Simulation summary

With revTPSS, we obtain for ScHfAu2 in Fm-3m a net spin moment of 0.00 μ_B/atom.
Calculations on rhombohedral Mg$_3$FeAlGeO$_8$ in #160 with r2SCAN+U yield a largest atom-resolved magnetic moment of 3.77 μ_B, a magnetization of 0.00 T and a ferromagnetic stabilization energy relative to the lowest competing magnetic order of -13 meV per magnetic atom.
Calculations on orthorhombic ZnGaNbW$_2$O$_8$ in #36 with HSE06 hybrid DFT yield a volume of 11.0 A^3/atom.
Calculations on tetragonal Cs$_2$PtTe$_4$Se$_{12}$ in #117 with r2SCAN+rVV10 yield a crystallographic density D$_x$ of 5.30 g/cm³, a decomposition energy (negative if stable) of 52 meV atom⁻¹ and an atomization energy per atom of 2.96 eV atom⁻¹.
Calculations on cubic Dy$_3$Mg$_{13}$ in #221 with DFT (PBEsol) yield a modulus of elasticity in shear of 21 GPa and an E of 55 GPa.
With r2SCAN+rVV10, we obtain for trigonal WTe$_3$O$_9$ in #147 a crystallographic density D$_x$ of 6.30 g/cm³ and an atomization energy per atom of 4.60 eV atom⁻¹.
With r2SCAN meta-GGA, we obtain for rhombohedral Mo$_2$TcC in #166 a bulk modulus B$_0$ of 292 GPa.
With r2SCAN+U, we obtain for trigonal BaSrCu$_{12}$O$_8$ in #152 a crystallographic density D$_x$ of 5.47 g/cm³ and a decomposition energy (negative if stable) of 57 meV atom⁻¹.
With Boltzmann equation in r2SCAN+rVV10, with Cs's mass set to 85.5, we obtain for orthorhombic CsRbGa$_2$O$_4$ in #61 (temperature: 300, mass of: Cs, mass: 85.5) a r2SCAN Boltzmann-transport lattice thermal conductivity κ$_{lat}$ at 300 K, averaged over x, y and z, with the mass of one element artificially changed of 1.50 W/mK, a direction-averaged κ$_L$ at 300 K without isotope scattering (r2SCAN phonon BTE, modified atomic mass for one element) of 1.51 W/mK, a mean relative phonon linewidth at 300 K (BTE, r2SCAN, one element's mass changed) of 4.35 %, a relative coherence contribution to the lattice thermal conductivity at 300 K (BTE, r2SCAN, one element's mass changed) of 43.05 %, a four-phonon contribution to the total scattering rate of heat-carrying phonons at 300 K with one element's mass modified (BTE, r2SCAN) of 17.8 % and a mean free path Λ$_{50}$ at which the normalized cumulative κ$_{lat}$ reaches 0.5 (r²SCAN BTE, one element's mass modified, T = 300 K) of 16.3 nm.
With r2SCAN meta-GGA, we obtain for triclinic HZO in #2 a heat of formation of -3.77 eV atom⁻¹.
Calculations on zavaritskite (bismuth oxyfluoride) with r2SCAN+rVV10 yield a net spin moment of 0.00 μ_B/atom.
Calculations on NaScS2 in Fd-3m (temperature: 300) with Boltzmann equation in PET-MAD, on a structure that the potential relaxed and DFT didn't yield a wave-like tunneling fraction of κ$_L$ at 300 K from the Boltzmann transport equation with a machine learning potential of 8.07 %, a Γ$_{4ph}$/Γ$_{total}$ of heat-carrying modes (300 K, BTE, ML potential) of 8.3 %, a phonon MFP at 50% of cumulative κ$_L$ at 300 K from the Boltzmann transport equation with an MLIP of 20.1 nm, a κ$_{ph}$(300 K) along a from Boltzmann transport with a machine-learned force field of 5.31 W/mK, a lattice contribution to the thermal conductivity along b at 300 K (Boltzmann transport, ML interatomic potential) of 5.31 W/mK and a lattice thermal conductivity along [001] at 300 K obtained by solving the BTE with MLIP force constants of 5.31 W/mK.
Calculations on tetragonal Sc$_2$Ir$_5$InB$_2$ in #127 with r2SCAN, with independent particles yield a film k at 193 nm of 2.17, a n$_{film}$(193 nm) of 1.78 and a thickness for OD 3 at 193 nm of 49 nm.
With r2SCAN meta-GGA, we obtain for LuMgHf2N4 in Imma a modulus of elasticity in shear of 166 GPa and an E of 398 GPa.
Calculations on monoclinic GdTiMoO$_6$ in #14 with r2SCAN+U yield a volume of 11.8 A^3/atom.
Calculations on the (110) surface of wolframite-type FeVO4 in P2/c with r2SCAN+U yield a surface energy per unit area of 0.92 J/m².